| Formula | Symmetry | Case | Theory | Result |
|---|---|---|---|---|
| Nowotny–Juza LiZnP | - | in the unit cell of LiZnAs | LDA | mean distance to the closest neighbouring atom 2.516 Å; P-site bond length averaged over the 8 nearest neighbours 2.516 Å |
| monoclinic SnGeSiN4 | Pm | -1.5% (100) biaxial strain, out-of-plane dimension fixed | PBE | mean distance to the closest neighbouring atom 1.830 Å; min. Si–1NN distance 1.716 Å; maximum distance from Si to its first-shell neighbors 1.820 Å |
| Ge2P2Te | - | sheet, -2.4% biaxial strain in its plane | PBEsol | mean distance to the closest neighbouring atom 2.400 Å; geometric thickness (center to center of the outermost atoms) 7.747 Å; min. Te–1NN distance 2.776 Å; maximum distance from Te to its first-shell neighbors 2.776 Å |
| ZrTiSe2Te2 | - | sheet, +3% biaxial strain in its plane | PBE | mean distance to the closest neighbouring atom 2.691 Å; geometric thickness (center to center of the outermost atoms) 3.282 Å; min. Ti–1NN distance 2.592 Å; maximum distance from Ti to its first-shell neighbors 2.851 Å |
| CdZnS2 | P63mc | +2% biaxial strain in the (10-10) plane, other dimensions held | PBEsol | mean distance to the closest neighbouring atom 2.402 Å; min. S–1NN distance 2.347 Å; maximum distance from S to its first-shell neighbors 2.555 Å |
| CoRhS2Br2 | - | 2D sheet, in the unit cell of CoCrS2Br2 | LDA | mean distance to the closest neighbouring atom 2.301 Å; geometric thickness (center to center of the outermost atoms) 5.503 Å; Rh-site bond length averaged over the 6 nearest neighbours 2.364 Å |
| tetragonal Tl2Ba2CuO6 | I4/mmm | +3% (100) biaxial strain, out-of-plane dimension fixed | PBE | mean distance to the closest neighbouring atom 2.154 Å; min. O–1NN distance 1.952 Å; maximum distance from O to its first-shell neighbors 2.067 Å |
| α-Ta2C | P-3m1 | -1.5% biaxial strain in the (0001) plane, other dimensions held | PBEsol | mean distance to the closest neighbouring atom 2.161 Å; min. Ta–1NN distance 2.161 Å; maximum distance from Ta to its first-shell neighbors 2.161 Å |